Calculations on orthorhombic CdMg₂Se₂Te (Cmc2₁, no. 36) (under uniaxial strain of -3% in the [100] direction, other dimensions fixed) with DD-RSH-CAM+SOC yield a calculated smallest valence-to-conduction band gap at the same k-point of 3.204 eV.
Calculations on tetragonal ordered Sc₀.₈In₀.₂N (I4/m, no. 87) with GAM yield a calculated smallest valence-to-conduction band gap at the same k-point of 1.462 eV.